Simulation summary

Zn(OH)2 (Pmn21) by r2SCAN+rVV10 -> energy relative to the most stable decomposition products 36 meV atom⁻¹
MnPtO<sub>4</sub> (Fdd2, No. 43) by DFT (r2SCAN) -> energy relative to the most stable decomposition products 15 meV atom⁻¹
La<sub>2</sub>Pt<sub>2</sub>CdH<sub>5</sub> (P4/mbm, No. 127) by r2SCAN+D4 -> energy relative to the most stable decomposition products 111 meV atom⁻¹
BaSrNiPoO<sub>6</sub> (I-4, No. 82) by r2SCAN+U -> energy relative to the most stable decomposition products 14 meV atom⁻¹
Na<sub>3</sub>CuMn<sub>2</sub>Te<sub>4</sub> (Cm, No. 8) by DFT (r2SCAN) -> energy relative to the most stable decomposition products 44 meV atom⁻¹
CaGaSiH (P3m1) by DFT-PBE -> energy relative to the most stable decomposition products 32 meV atom⁻¹, cohesive energy (E<sub>coh</sub>) 3.22 eV per atom
RbLuMg<sub>2</sub>Se<sub>4</sub> (R-3m, No. 166) by r2SCAN+rVV10 -> energy relative to the most stable decomposition products 40 meV atom⁻¹
TiMnPt (P4/nmm, No. 129) by DFT (r2SCAN) -> energy relative to the most stable decomposition products 35 meV atom⁻¹, D(E<sub>F</sub>) 0.53 per eV per atom
Cr<sub>2</sub>ReO<sub>6</sub> (P4<sub>2</sub>/mnm, No. 136) by r2SCAN+U -> energy relative to the most stable decomposition products 11 meV atom⁻¹
Dy<sub>2</sub>PtAu<sub>3</sub>In<sub>2</sub> (R3m, No. 160) by DFT-PBE -> energy relative to the most stable decomposition products 27 meV atom⁻¹
CuSi<sub>4</sub>P<sub>3</sub> (Pmm2, No. 25) by DFT (r2SCAN) -> energy relative to the most stable decomposition products 18 meV atom⁻¹
PtTeBr (P4<sub>2</sub>/mmc, No. 131) by r2SCAN+rVV10 -> energy relative to the most stable decomposition products -55 meV atom⁻¹
divanadium hydride (V<sub>2</sub>H) (P4/nmm, No. 129) by DFT-PBE -> energy relative to the most stable decomposition products 9 meV atom⁻¹
Te<sub>6</sub>ICl<sub>2</sub> (Cm, No. 8) by r2SCAN+rVV10 -> energy relative to the most stable decomposition products 23 meV atom⁻¹
KPbFe<sub>2</sub>O<sub>3</sub>F<sub>3</sub> (Pc, No. 7) by r2SCAN+U -> energy relative to the most stable decomposition products 46 meV atom⁻¹
KLi<sub>4</sub>Br<sub>5</sub> (P2<sub>1</sub>, No. 4) by r2SCAN+rVV10 -> energy relative to the most stable decomposition products 40 meV atom⁻¹